DFT results

| crystal | system | functional | remark | mean bond length of F bound to 1 cation (at the surface) [Å] | mean Bader charge of F bound to 1 cation (at the surface) [e] | mean bond length of O bound to 3 cations (at the surface) [Å] | mean Bader charge of O bound to 3 cations (at the surface) [e] | mean bond length of OH bound to 2 cations (at the surface) [Å] | mean Bader charge of OH bound to 2 cations (at the surface) [e] |
|---|---|---|---|---|---|---|---|---|---|
| free-standing (100) slab of tetragonal (P42/nmc) Hf0.5Zr0.5O2 with 8 cation layers | indexed using lattice parameters 3.6, 3.6 and 5.2 Å, alternating planes of hafnium and zirconium, uptake of 1 HF per 37 Å² cell on each face | r²SCAN+rVV10 | not checked against measurements; it may have no barrier to the lower form; only metastable | 1.94 | -0.72 | 2.10 | -1.30 | 2.23 | -0.70 |